DFT results

harmonic transition-state theory on rev-vdW-DF2 run on elementary step Hf(NH2)I4* → Hf(NH)I4* + H* at the Hf/N-terminated (100) surface of HfN (remark: this method missed its lab check on barriers; the program warned about an electronic state) finished: log10 of the forward rate constant in s⁻¹ (200 °C) = 0.5, log10 of the forward rate constant in s⁻¹ (300 °C) = 2.7, log10 of the forward rate constant in s⁻¹ (400 °C) = 4.2, log10 of the backward rate constant in s⁻¹ (300 °C, per site at unit coverages) = -1.1
HSE06 (partly with r2SCAN force constants) + T-matrix and Boltzmann transport run on zinc blende Ge0.5Si0.5 [F-43m, cubic], point defect Au(Si), ordered model, charge -1, no free-carrier scattering, 1e20 defects/cm³ (remark: the same calculation in r2SCAN missed its lab check on dopants that give free carriers; rough, as its electronic state depends on the k-points; the real, disordered material conducts heat much less well; the force constants are rough) finished: lattice thermal conductivity at 300 K (free paths limited by boundaries to 20 nm) = 6.72 W/(m K), lattice thermal conductivity at 300 K (free paths limited by boundaries to 100 nm) = 11.7 W/(m K), lattice thermal conductivity at 300 K (free paths limited by boundaries to 1000 nm) = 16.4 W/(m K)
HSE06//r2SCAN+rVV10 run on initially bare MgO(100) surface at HBr coverage of 0.7 nm⁻², 1.41 nm² cell finished: highest occupied level of the slab's upper half (relative to vacuum) = -6.67 eV, lowest unoccupied level of the slab's upper half (relative to vacuum) = -1.63 eV
r2SCAN run on amorphous In-Ga-Zn oxide (In:Ga:Zn = 2:1:1), In atom (bonded to 6 O; 3.92 Å from the defect) at an O vacancy (charge 0; the missing O was bonded to 2 Ga and 1 Zn; nearest metals Zn at 1.5 Å, Ga at 1.6 Å, Ga at 2.3 Å, Ga at 2.5 Å and Ga at 3.4 Å) (remark: not checked against measurements; a learned potential made the glass; with the core hole its sign may differ) finished: initial-state In 1s binding-energy shift (relative to its element's mean in the defect-free film) = 0.30 eV, initial-state In 1s binding-energy shift (relative to the same atom without the defect) = 0.05 eV